reaction Ni(Me-amd)2* + H* → Ni(Me-amd)* + HMe-amd* on Ni(111), HMe-amd: N,N'-dimethylacetamidine, Me-amd: N,N'-dimethylacetamidinate | rev-vdW-DF2 (remark: the saddle is only one stage's, and another may be higher; DFT didn't follow the whole path) | Ni-N bond length in the transition state (breaking bond): 1.96 Å | dTS(N-H), forming bond: 1.43 Å | magnitude of the imaginary vibrational wavenumber at the saddle point, slab kept rigid: 1150 cm⁻¹ | transition-state net Bader charge of the adsorbate: -0.40 e | ΔE_ZPE‡ for the forward reaction: -0.09 eV